Computed values

formula	space group	system	method	remark	result
the aqueous cleavage of the Si-N bond of Si(NH2)2(OH)-NHSiH3 (a cluster model of silicon nitride) by acid hydrolysis with H3O⁺	-	1 further explicit water, etchant at 1 mol/L, associative path	r2SCAN-D4/SMD//B3LYP-D4	this method missed its lab check; with so few waters the separated reactants lie too high, so the etchant seems too reactive	G(reactant complex) − G(separated reactants) at 25 °C -39.1 kJ/mol; activation free energy from the separated reactants to the first transition state (Si–O bond formation) at 25 °C -21.9 kJ/mol; free energy of intermediate 1 (adduct) at 25 °C with respect to the separated reactants -32.5 kJ/mol; free energy at 25 °C of the second activated complex (2 hydrogen transfers) relative to the sum of the individual reactant free energies -13.7 kJ/mol; Gibbs energy ΔG of the 2nd intermediate (addition complex) relative to the infinitely separated reactants at 25 °C -95.9 kJ/mol; Gibbs energy ΔG of transition state 3 (involving 2 hydrogen transfers) at 25 °C referenced to the reactants at infinite separation -12.4 kJ/mol
cubic Y2O3	Ia-3, no. 206	Ge-on-Y substitution complexed with a vacant O site (GeY–VO), charge state +1, at the Y site coordinated by 6 O at 2.25–2.33 Å	DFT-r2SCAN	such values missed their lab check, which had only other elements	initial-state Y 3d BE shift vs. pristine bulk (one atom at 2.9 Å from the defect center, lower-valued of 2 distinct environments there) 0.33 eV; initial-state Y 3d core-level shift (CLS, binding-energy scale) from pristine bulk for one atom in the shell 2.9 Å from the defect center, higher in value of the shell's 2 site classes 0.44 eV; initial-state ΔBE(Y 3d) vs. defect-free crystal (single atom at r = 3.1 Å from defect center) 0.60 eV; initial-state ΔBE(Y 3d) vs. defect-free crystal (single atom at r = 3.9 Å from defect center) 0.09 eV
Co(CO)4_ads → Co(CO)3_ads + CO_ads on the Co/Si-terminated (100) face of CoSi (areal density of preadsorbed Si = 13.7 nm⁻²)	-	in-plane cell area 1.17 nm²	RPBE//rev-vdW-DF2	the saddle has no imaginary mode on a rigid slab; the surface itself rearranges	apparent activation barrier, referenced to the gas-phase reactant -0.57 eV
amorphous oxide of Ga and Zn in the atomic ratio 2:1	-	O atom (bonded to 2 Ga and 1 Zn; 2.71 Å from the defect) at an O vacancy holding one H (charge -1; as H on metal; the missing O was bonded to 3 Ga; nearest metals Ga at 1.5 Å, Ga at 2.0 Å, Zn at 2.7 Å, Ga at 2.8 Å and Zn at 3.4 Å)	DFT-r2SCAN	such values missed their lab check; a learned potential made the glass; metals trap two of the electrons	¹⁷O quadrupole coupling constant (C_Q) -5.03 MHz; asymmetry parameter η of the electric field gradient tensor 0.83
iPrOH adsorbed on fluorinated monoclinic HfO2(001), with 7.6 bridging F per nm²	-	coverage 0.95 per nm², intact	rev-vdW-DF2//r2SCAN+rVV10	not checked against measurements; one of several forms of this termination; the surface is metastable, as it has a lower form	energy of adsorption, negative when adsorption is favorable -1.45 eV
amorphous In-Ga oxide (In:Ga = 1:5)	-	O atom (bonded to 1 In and 2 Ga; 3.93 Å from the defect) at interstitial H (charge -1; as a hydroxyl; nearest metals Ga at 2.4 Å, Ga at 2.5 Å, In at 2.6 Å, Ga at 3.0 Å and Ga at 3.1 Å)	HSE06 on r2SCAN geometries	such values missed their lab check; a learned potential made the glass; metals trap two of the electrons, and in HSE06 such forms are almost never as stable as charge +1	¹⁷O quadrupole coupling constant (C_Q) 4.70 MHz
Ru(0001), with a quarter layer of O in hcp hollows (2×2)	-	band of the O-C stretch of CH3 bonded to O (one mode per cell) at the reacting site after the step MeOH → OMe* + H* (MeOH dissociates at a bond to H), 1.0 nm² cell	rev-vdW-DF2	such values missed their lab check in r2SCAN+rVV10; the product may have lower forms	harmonic wavenumber 975 cm-1
CH4 adsorbed on Si-terminated NiSi2(111) precovered with 5.2 CH3 per nm²	-	1.15 nm² cell	rev-vdW-DF2	-	sum of net atomic Bader charges over the adsorbate -0.02 e; work-function difference between the surface with and without the adsorbate -0.02 eV; harmonic ν_max of the adsorbate 3053 cm-1
sulfur vacancy with an added oxygen atom near the interface of amorphous HfO2 deposited on monolayer WS2	-	located in the single layer of WS2, 1.5 Å off interface #1	HSE06+D3(BJ)	one site in one model; shallow levels aren't counted	q (stable for all EF in the 1L-WS2 gap) 0.00 e
interstitial H near the interface of amorphous Y2O3 on amorphous SiO2	-	3.9 Å into the amorphous SiO2 from interface 1, bonded to 1 O at charge +1, bonded to 1 Si at charge -1	DFT-HSE06	one site in one model; its depth differs with its charge; this method missed its lab check; includes rebonding	ΔQ between the relaxed geometries of charge states +1 and -1 11.3 amu^½ Å
amorphous ZnSnO3	-	reaction Sn-O + H2O → Sn-OH + H-O of one molecule with one Sn-O bond, at one 2.02 Å bond picked for a low transition state, with the attacked Sn bonded to 5 O, and the leaving O to 1 Zn and 2 Sn at angles of 117° and 141° to the bond	transition-state theory on r2SCAN+rVV10	not checked against measurements; a learned potential made the glass; other bonds change too; the search is unsure in glasses with a metal; includes the molecule's move from another atom, where it may react more easily; rough, as the saddle's unstable mode wasn't resolved; no tunnelling or back reaction	log10 rate coefficient (s⁻¹, molecule already at the bond, 400 °C) 9.8; log10 rate coefficient (s⁻¹, molecule already at the bond, 900 °C) 11.2
bare Cu(111) slab	-	O atom (in CO; bonded to C) of the adsorbed product of the step Ni(CO)4 → Ni(CO)3* + CO*, θ = 1.14 nm⁻²	r2SCAN on r2SCAN+rVV10 geometries	the product may have lower forms	net Bader charge of the oxygen atom in the ground state -1.07 e; final-state Bader charge of O, including the core-hole charge -0.72 e; change in adsorbate Bader electron population from the ground state to the core-hole state (overestimates electron transfer) 1.01
zircon-type ZrSiO4	-	Sb-on-Si substitution (SbSi)	DFT-r2SCAN	-	antimony Bader net charge at a total defect charge of +1 2.96 e; antimony Bader net charge at a total defect charge of 0 2.42 e; antimony Bader net charge at a total defect charge of -1 1.98 e
Ge(100)-(2×1):Br with one Br per dimer atom	-	etch step (*Ge)2GeBr2 + HCl(g) → (*Ge)GeBr2Cl + *GeH (HCl breaking the Ge-Ge back bond; once the site has reacted with 1 Br2), simulation cell of 1.28 nm²	HSE06-D3(BJ)//r2SCAN+rVV10	not checked against measurements; includes the strain of a crowded layer; one ligand starts as a bridge to another atom; other bonds change too	E_rxn (product minus isolated reactants) -0.26 eV
interstitial H in amorphous In2O3 (in cells of 150 atoms)	-	150-atom sample no. 6	DFT-r2SCAN	a learned potential made the glass; the activation energy is too high, to judge by measurements on In-Ga-Zn oxides	long-range diffusion barrier relative to the most stable site, q = +1 1.48 eV
diffusion of the pair of substitutional Ge and a vacancy on Al sites along the Σ5 (310)[001] symmetric tilt grain boundary in CsCl-type IrAl	-	-	DFT-r2SCAN	not checked against measurements	[001] migration barrier 1.28 eV; [1-30] migration barrier 3.96 eV; minimum migration barrier over directions, relative to the bulk value -1.33 eV; migration barrier in the easiest direction minus the bulk's, plus the segregation energy -1.90 eV
amorphous InGaZnO_x (In/Ga/Zn molar ratio 3/1/1)	-	In atom (with a share of the trapped electrons; neighbours O at 2.09, 2.10 and 2.11 Å; nearest metal In at 2.74 Å; 2.12 Å from the defect) at an O vacancy (charge 0; the missing O was bonded to 3 In and 1 Zn; nearest metals In at 1.8 Å, In at 2.1 Å, Zn at 2.4 Å, In at 2.4 Å and Ga at 2.9 Å)	HSE06 on r2SCAN geometries	such values missed their lab check, which had only other elements; a learned potential made the glass	¹¹⁵In nuclear quadrupole coupling constant (C_Q) 266 MHz; asymmetry parameter η of the electric field gradient tensor 0.34
MgO	-	Nb-on-Mg substitution (NbMg), net spin moment: 1 μB for charge +2, 2 μB for charge +1	DFT-HSE06	such values missed their lab check	Franck–Condon shift dFC in charge state +2, from the geometry of charge state +1 1.26 eV; Huang-Rhys parameter for charge state +2, from the relaxed geometry of charge state +1 15; ħω_eff, charge state q = +2, along the +2/+1 configuration coordinate 80 meV; Franck–Condon shift dFC in charge state +1, from the geometry of charge state +2 1.29 eV; Huang-Rhys parameter for charge state +1, from the relaxed geometry of charge state +2 16; ħω_eff, charge state q = +1, along the +2/+1 configuration coordinate 78 meV
amorphous In-Ga-Zn oxide (In:Ga:Zn = 1:2:1)	-	In atom (with a share of the trapped electrons; neighbours O at 2.25, 2.26, 2.29 and 2.61 Å; nearest metal Ga at 2.73 Å; 2.8 Å from the defect) at interstitial H (charge -1; as a hydroxyl; nearest metals Ga at 2.5 Å, Ga at 2.5 Å, Ga at 2.8 Å, In at 2.8 Å and In at 3.0 Å)	HSE06 ΔSCF on r2SCAN geometries	not checked against measurements; a learned potential made the glass; it may ionize in a larger cell; metals trap two of the electrons, and in HSE06 such forms are almost never as stable as charge +1; includes a lasting rearrangement of the glass; without the cell's charged background, about 0.2 eV higher per unit of positive charge	In 3d BE shift vs. mean In BE of the defect-free film -0.43 eV
4H-SiC	-	Al-on-Si substitution complexed with a C-on-Si antisite defect (AlSi–CSi), most stable configuration of each charge state	DD-r2SCAN	not checked against measurements	relaxation volume (charge state -1, electron reservoir at the VBM) -6.0 Å³; V_rel (q = -1, EF = CBM) -6.5 Å³; rate of change of the formation energy with equibiaxial tensile strain in (001), charge -1, Fermi level at the top of the valence band 187 meV/%; lowest slope of formation energy vs. tensile strain among defect orientations, uniaxial stress along [100], charge -1, Fermi level at the valence band maximum 61 meV/%; strain coefficient of the formation energy (tension positive) for uniaxial loading along [100] with free lateral relaxation, most positive over orientations, charge -1, Fermi level at EV 83 meV/%
CH2C(O)CHCHCHCH(ads) → CH2C(O)CHCHCHC(ads) + H(ads) on the Pt(111) surface	-	-	harmonic transition-state theory on r2SCAN+rVV10//rev-vdW-DF2	the same calculation in rev-vdW-DF2 missed its lab check on barriers	log10 of the forward rate constant in s⁻¹ at 200 °C 7.7; log10 of the forward rate constant in s⁻¹ at 300 °C 8.7; log10 of the forward rate constant in s⁻¹ at 400 °C 9.5; log10(k_rev/s⁻¹) at 300 °C, per site at unit coverages 6.3
SrTiO3 with an amorphous structure	-	reaction Ti-O + NH3 → Ti-NH2 + H-O of one molecule with one Ti-O bond, for the bond with the lowest-lying transition state identified	r2SCAN on r2SCAN+rVV10 geometries	barely checked against measurements; a learned potential made the glass; probably about 0.2 eV too low, to judge by coupled cluster on molecules; the search is unsure in glasses with a metal; the attacked bond doesn't fully break	Ea (from the molecule's lowest state next to the bond) 0.17 eV
amorphous InGaZnO_x (In/Ga/Zn molar ratio 2/1/3)	-	O atom (bonded to 1 In and 3 Zn at 1.93 to 2.14 Å), defect-free, melt-quenched sample 5	r2SCAN with semicore states	such values missed their lab check; a learned potential made the glass	¹⁷O quadrupole coupling constant (C_Q) -1.53 MHz
a-InGaZnO4 terminated by OH at an areal density of 6.9 nm⁻²	-	band of the O-H stretch of weakly hydrogen-bonded OH bonded to Ga and In (one mode per cell) at the reacting site after the step O-H* + O-Si(SiCl3)Cl2* → (O)2Si(SiCl3)Cl* + HCl (earlier: Si2Cl6 binds at O-H and loses Cl as HCl; SiCl3 = trichlorosilyl), in-plane cell area of 1.2 nm²	rev-vdW-DF2	such values missed their lab check in r2SCAN+rVV10; one small patch, and a learned potential made the glass; the product may have lower forms	harmonic wavenumber 3577 cm-1